DFT results

compound & symmetry & method & result \\
\hline
MnAlSi & I4mm & r2SCAN shifted to the HSE06 gap & ordinary refractive index at 589 nm 4.27; c-axis refractive index at 589 nm 4.35 \\
Mg₂Ni₃O₈ & P6₃mc & r2SCAN+U shifted to the HSE06 gap & ordinary refractive index at 589 nm 3.08; c-axis refractive index at 589 nm 2.84 \\
CsLiTeBr₆ & P312 & r2SCAN shifted to the HSE06 gap + SOC & ordinary refractive index at 589 nm 2.28; c-axis refractive index at 589 nm 2.21 \\
Pr₄B₄O₁₁F₂ & C2/c & r2SCAN shifted to the HSE06 gap & refractive index at 589 nm nearly normal to the bc plane 1.85; index of refraction for b-polarized light (589 nm) 1.85; refractive index at 589 nm at 7° to the c axis 1.88 \\
Cs₂Tl₄O₇ & P3̄1m & r2SCAN shifted to the HSE06 gap & ordinary refractive index at 589 nm 2.53; c-axis refractive index at 589 nm 2.39 \\
MgCdSe₂ & Pc & r2SCAN+rVV10 shifted to the HSE06 gap & refractive index at 589 nm at 22° to the c axis 2.52; index of refraction for b-polarized light (589 nm) 2.57; index of refraction at 47° to the a-axis for a wavelength of 589 nm 2.62 \\
CsPbInF₆ & Imma & r2SCAN shifted to the HSE06 gap & index of refraction for a-polarized light (589 nm) 1.58; index of refraction for b-polarized light (589 nm) 1.60; c-axis refractive index at 589 nm 1.58 \\
Ca6Si2NH & P21/c & r2SCAN shifted to the HSE06 gap & index of refraction at 10° to the a-axis for a wavelength of 589 nm 3.96; index of refraction for b-polarized light (589 nm) 4.01; refractive index at 589 nm at 25° to the c axis 4.08 \\
Li4Cu3FeO8 & R-3m & r2SCAN+U shifted to the HSE06 gap & ordinary refractive index at 589 nm 2.92; c-axis refractive index at 589 nm 2.63 \\
Sr₂YVO₆ & C2/m & r2SCAN shifted to the HSE06 gap & index of refraction for b-polarized light (589 nm) 2.34; refractive index at 589 nm at 17° to the c axis 2.34; index of refraction at 53° to the a-axis for a wavelength of 589 nm 2.36 \\
Sr(HF₂)₂ & Fddd & r2SCAN shifted to the HSE06 gap & index of refraction for a-polarized light (589 nm) 1.41; index of refraction for b-polarized light (589 nm) 1.39; c-axis refractive index at 589 nm 1.36 \\
PbBrCl & R3̄m & r2SCAN shifted to the HSE06 gap + SOC & ordinary refractive index at 589 nm 2.33; c-axis refractive index at 589 nm 2.19 \\
PbTaSbO₆ & P3̄1c & r2SCAN shifted to the HSE06 gap & ordinary refractive index at 589 nm 2.14; c-axis refractive index at 589 nm 2.09 \\
C₁₃H₂₀O₇ & P2₁ & r2SCAN+rVV10 shifted to the HSE06 gap & index of refraction at 30° to the a-axis for a wavelength of 589 nm 1.54; index of refraction for b-polarized light (589 nm) 1.59; refractive index at 589 nm at 17° to the c axis 1.65 \\
Rb₃Np₂PuTe₆ & P3̄1m & r2SCAN+rVV10 shifted to the HSE06 gap & ordinary refractive index at 589 nm 2.83; c-axis refractive index at 589 nm 2.35 \\
CaMn(BO₃)₂ & R3̄ & r2SCAN+U shifted to the HSE06 gap & ordinary refractive index at 589 nm 2.18; c-axis refractive index at 589 nm 1.95 \\
Ba₄NiSbO₈ & Cmmm & r2SCAN+U shifted to the HSE06 gap & index of refraction for a-polarized light (589 nm) 2.21; index of refraction for b-polarized light (589 nm) 2.81; c-axis refractive index at 589 nm 2.23 \\
NaHg₂AcF₈ & P2/m & r2SCAN shifted to the HSE06 gap & index of refraction at 43° to the a-axis for a wavelength of 589 nm 1.61; index of refraction for b-polarized light (589 nm) 1.63; refractive index at 589 nm at 44° to the c axis 1.64 \\
IrICl₂ & P1̄ & r2SCAN+rVV10 shifted to the HSE06 gap & refractive index at 589 nm at 20° to the c axis 2.32; index of refraction at 33° to the a-axis for a wavelength of 589 nm 2.57; n(589 nm) at 41° from the b axis 2.72 \\
Rb₃Ge₂Br₅Cl₂ & I4/mmm & r2SCAN+rVV10 shifted to the HSE06 gap & ordinary refractive index at 589 nm 2.80; c-axis refractive index at 589 nm 2.15 \\
C₁₇H₁₄FIO₂S & P1̄ & r2SCAN+rVV10 shifted to the HSE06 gap & index of refraction at 18° to the a-axis for a wavelength of 589 nm 1.64; n(589 nm) at 19° from the b axis 1.96; refractive index at 589 nm at 24° to the c axis 2.29 \\
KCa₂NpO₆ & R3 & r2SCAN shifted to the HSE06 gap & ordinary refractive index at 589 nm 1.99; c-axis refractive index at 589 nm 1.96 \\
K₂SnGeBr₆ & R3 & r2SCAN+rVV10 shifted to the HSE06 gap & ordinary refractive index at 589 nm 2.40; c-axis refractive index at 589 nm 2.36 \\
C₁₅H₁₈O₅ & P2₁ & r2SCAN+rVV10 shifted to the HSE06 gap & refractive index at 589 nm at 39° to the c axis 1.54; index of refraction for b-polarized light (589 nm) 1.80; index of refraction at 39° to the a-axis for a wavelength of 589 nm 2.09 \\